Calculated properties

| Crystal | Symmetry | System | Theory | Remark | Result |
|---|---|---|---|---|---|
| Au3K2 | Immm, no. 71 | (100) face, 4.8 Å film | PBEsol | - | work function Φ 3.5 eV |
| B2 AuY | - | (110) face, 12.7 Å film | PET-OMAD-S (machine-learned potential) | - | γ_surf 0.9 J m-2 |
| CoNiSi6Ti | P3m1, no. 156 | - | rSCAN | - | electronic density of states near the Fermi level (within about 0.4 eV) 0.248 states/eV per atom |
| Hg3S2Se2Zn | Pm, no. 6 | - | PET-MAD-S 1.6 (machine-learned potential) | - | volume 26 A^3/atom |
| Fe2MnNi | P4/mmm, no. 123 | - | LDA | doubtful | electronic density of states near the Fermi level (within about 0.2 eV) 1.194 states/eV per atom; Fermi-surface average of vF 2.966 10⁵ m/s; near-EF spin polarization 0.93 %; maximum local spin moment 1.484 μ_B; modulus of rigidity (Hill average) 141.9 GPa; aggregate Young's modulus Y (VRH) 360.4 GPa |
| Cd3S2Se | P3m1 | (11-20) surface, 4.3 Å film | PBEsol | doubtful: it includes the strain energy of another functional's geometry | γ_surf 0.4 J m-2 |
| NbO5V | Pmn2_1, no. 31 | (100) face, 5.6 Å film | LAK | - | calculated electronic band gap 2.7 eV |
| Cu3Au-type Ni3Pt | - | - | PBEsol | - | electronic density of states near the Fermi level (within about 0.4 eV) 1.501 states/eV per atom; near-EF spin polarization -51.39 %; maximum local spin moment 0.679 μ_B; direction-averaged Drude plasma frequency 6.655 eV; ρ0λ averaged over transport directions 4.428 10⁻¹⁶ Ω m²; mixing energy relative to Ni and Pt in the Fm-3m structure -65.73 meV atom⁻¹ |
| GeSi11 | P3m1, no. 156 | neutral v_Si (site 9 of 11), 36-atom cell | PBE | - | average displacement of first-nearest-neighbor atoms away from the defect site -0.236 Å; maximum atomic displacement in the host lattice 0.528 Å |
| NaNO2 | Imm2 | (100) surface, 5.3 Å film | HSE06@PBE | - | VBM depth below vacuum 6.6 eV |
| Ag (elemental silver) | Fm-3m, no. 225 | (001) face, 6.1 Å film | PBE | - | electronic density of states near the Fermi level (within about 0.2 eV) 0.342 states/eV per atom |
| L10 iron palladium | P4/mmm, no. 123 | (110) face, 9.6 Å film | MEAM (force field) | - | γ_surf 2.1 J m-2 |